Calculated properties

CaIn6 (P4/nbm) by r²SCAN → real permittivity ε′ at 633 nm -11, imaginary permittivity ε″ at 633 nm 35
NiRh (C2/m) by r²SCAN → imaginary dielectric function ε_2 (interband only) at 3 eV 14, imaginary dielectric function ε_2 (interband only) at 5 eV 5.0
Ba5CrN5 (C2/m) by r²SCAN+rVV10 → average QTAIM atomic volume of Ba 31.7 Å^3, average QTAIM atomic volume of Cr 7.6 Å^3, average QTAIM atomic volume of N 18.0 Å^3
ScHfPt4In2 (P-6m2) by r²SCAN → main component V_zz of the EFG tensor at Sc -2.96 ×10²¹ V/m², Sc quadrupolar asymmetry parameter η_Q 0.00, modulus of the scandium nuclear quadrupole coupling e²Qq/h 15.8 MHz, max. NQR freq. (Sc) 3.38 MHz, main component V_zz of the EFG tensor at Hf -16.5 ×10²¹ V/m², Hf quadrupolar asymmetry parameter η_Q 0.00
Rb3OsCl8 (P63mc) by r²SCAN+rVV10 → energy above the convex hull 41 meV per atom, atomisation energy per atom 3.30 eV per atom, density ρ 3.52 g/cm³, E_form (SOC) -1.504 eV per atom
Mg2MnVO6 (P1) by r²SCAN+U → mean Bader charge on magnesium atoms 1.76 e, mean Bader charge on manganese atoms 1.84 e, mean Bader charge on vanadium atoms 2.36 e, mean Bader charge on oxygen atoms -1.29 e
MgPd2Au (P4/mmm) by r²SCAN → mean ε2 over 800–2500 nm (interband only, no Drude term) 16
CaLaAu2 (Fm-3m) by r²SCAN → real permittivity ε′ at 633 nm -9.2, imaginary permittivity ε″ at 633 nm 9.4
LaNiGa (C2/m) by r²SCAN (remark: metallic, and in good metals electrons carry most of the heat) → electron thermal conductivity k_e at 300 K (WF law) 14 W/m-K, B/G ratio 2.17, speed of sound (longitudinal) 3.84 km s⁻¹, transverse wave speed c_T 2.05 km s⁻¹, mean acoustic wave velocity 2.29 km s⁻¹, Debye temperature (Θ_D) 249 K, minimum lattice thermal conductivity κ_min 0.59 W/m-K
Li6H5F (C2/m) by r²SCAN → hole effective mass at 15° from [10−1] 0.76 m0, hole effective mass perpendicular to that direction 0.90 m0
SrAcGaS4 (P2_1/m) by r²SCAN+rVV10 → modulus of the gallium nuclear quadrupole coupling e²Qq/h 7.97 MHz, max. NQR freq. (Ga) 4.58 MHz, main component V_zz of the EFG tensor at Ac -23.4 ×10²¹ V/m², Ac quadrupolar asymmetry parameter η_Q 0.62
Na2PdO2 (Cmc21) by r²SCAN → energy spacing of the two uppermost valence bands 0.00 eV